| Formula | System | Theory | Remark | Result |
|---|---|---|---|---|
| O/CoSi2(111) (Si-Co-Si trilayer termination) at 3.6 O nm⁻², from the clean surface | removal of one surface atom as CoO(g), 1.10 nm² surface cell | rev-vdW-DF2//r²SCAN+rVV10 | not checked against measurements; a rebuilt layer, which a real surface needn't reach; an upper bound | energy of removal at the most favourable site found, using surface ligands where any are needed 8.12 eV |
| CHOH* dissociation to HCO* + H* over ε-TaN(10-11) with N termination | - | harmonic transition-state theory on rev-vdW-DF2 | this method missed its lab check on barriers | log10 of the rate constant of the forward reaction in s⁻¹ at 200 °C 8.8; log10 of the rate constant of the forward reaction in s⁻¹ at 300 °C 9.5; log10 of the rate constant of the forward reaction in s⁻¹ at 400 °C 9.9; log10 of the site-normalized backward rate constant in s⁻¹ at unit coverages, 300 °C -8.2 |
| one Cs atom on a free-standing trigonal-prismatic (1H) WSe2 monolayer with two adjacent Se top-bottom pairs missing | - | RPBE on r²SCAN+rVV10 geometries | not checked against measurements | trans-sheet penetration energy barrier measured from the as-landed position 4.22 eV |
| 2H-AlN | complex formed by O replacing N and Zr replacing Al, charge 0, spin 1, about Cs symmetry, nucleus: Zr with 4 N at 2.10 to 2.69 Å and 1 O at 2.21 Å, part of the defect and with the most spin | DD-PBE0 on HSE06 geometries | the ground state is unsure | Voronoi spin population of the atom 1.052 electrons |